Crystal, Space group, Functional, Computed band gap E_g [eV]
Ru2Ge, #189, OFR2, 0.00